Within r²SCAN, Ta8LaN (space group I4/mmm, #139) is found to have a cell volume per atom of 18.3 Å³/atom.